Calculated properties

a-HfO₂ with a surface OH coverage of 6.7 per nm², tetrakis(dimethylamido)hafnium adsorbed on a full inhibitor layer of bis(dimethylamino)dimethylsilane (bound by SiMe2(NMe2)2 + H* → SiC4H12N* + C2H7N; 1.7 per nm²), surface cell area 1.19 nm², p = 10 Pa; transition-state theory on r2SCAN+rVV10 (remark: not checked against measurements; one patch of a glass that a learned potential made; with estimated vibrations); log10 of the equilibrium fractional coverage by the intact molecule, ignoring reactions (250 °C) -7.4
a-Al₂O₃ with a surface OH coverage of 7.2 per nm², 3-hexyne adsorbed, surface cell area 1.11 nm², p = 10 Pa; transition-state theory on ωB97M-V//r2SCAN+rVV10 (remark: not checked against measurements; includes a surface proton's move; one patch of a glass that a learned potential made; the slab has a lower form); log10 of the equilibrium fractional coverage by the intact molecule, ignoring reactions (250 °C) -5.5
amorphous Si₃N₄ with surface densities of 4.3 NH₂ and 4.3 NH per nm², tetrakis(ethylmethylamido)hafnium adsorbed, surface cell area 2.33 nm², p = 10 Pa; transition-state theory on optB88-vdW//r2SCAN+rVV10 (remark: not checked against measurements; one patch of a glass that a learned potential made; the slab has a lower form); log10 of the equilibrium fractional coverage by the intact molecule, ignoring reactions (250 °C) -5.2
clean (0001) facet of Ru, tricarbonyl(trimethylenemethane)ruthenium adsorbed on a full inhibitor layer of 1,2,4-triazole (bound by triazole → C2H3N3*; 3.8 per nm²), surface cell area 1.57 nm², p = 10 Pa; transition-state theory on optB88-vdW//r2SCAN+rVV10 (remark: not checked against measurements; the adsorbed precursor has a lower state, perhaps behind a barrier; with estimated vibrations); log10 of the equilibrium fractional coverage by the intact molecule, ignoring reactions (250 °C) -6.9
bare W(110), (diethylamino)trimethylsilane adsorbed, 1.13 nm² cell, gas at 10 Pa; transition-state theory on optB88-vdW//r2SCAN+rVV10 (remark: not checked against measurements); log10 of the equilibrium fractional coverage by the intact molecule, ignoring reactions (250 °C) -5.8
pristine (100) surface of TiN, Mo(C6H6)2 adsorbed on a full inhibitor layer of acetic acid (bound by AcOH → C2H3O2* + ½ H2; 5.6 per nm²), surface cell area 1.78 nm², p = 10 Pa; transition-state theory on optB88-vdW//r2SCAN+rVV10 (remark: not checked against measurements; a structure isn't fully relaxed; with estimated vibrations); log10 of the equilibrium fractional coverage by the intact molecule, ignoring reactions (250 °C) -6.8
α-cristobalite SiO2(101) with 4.9 single silanols per nm², (dimethylamino)trimethylsilane adsorbed, 1.63 nm² cell, gas at 10 Pa; transition-state theory on rev-vdW-DF2//r2SCAN+rVV10 (remark: not checked against measurements); log10 of the equilibrium fractional coverage by the intact molecule, ignoring reactions (250 °C) -5.3
clean (111) facet of Cu, HfCl4 adsorbed on a full inhibitor layer of acetic acid (bound by AcOH → C2H3O2* + ½ H2; 6.7 per nm²), surface cell area 1.48 nm², p = 10 Pa; transition-state theory on optB88-vdW//r2SCAN+rVV10 (remark: not checked against measurements; the inhibitors move aside, over an unknown barrier; with estimated vibrations); log10 of the equilibrium fractional coverage by the intact molecule, ignoring reactions (250 °C) -3.8